Simulation summary

Compound; Space group; Case; Method; Result
RuCuAl12; Amm2, no. 38; under 10 GPa; DFT-r2SCAN; lowest optical phonon at the zone centre (negative if imaginary) -30.38 cm⁻¹
ordered Ge0.75Si0.25O2; C2/m, no. 12; -2.4% strain along the [100] axis, no transverse cell relaxation; DFT-PBEsol; "mean distance to the nearest neighbour 1.814 Å; shortest distance from Si to its first shell of neighbours 1.779 Å; longest distance from Si to its first shell of neighbours 1.807 Å"
Y2BiO2; I4/mmm, no. 139; -0.75% equibiaxial strain in (001); DFT-PBE; volume 20.3 Å³ per atom
ordered Hf0.25Zr0.5Ti0.25O2; R3m, no. 160; -; DFT-PBEsol; volume 10.3 Å³ per atom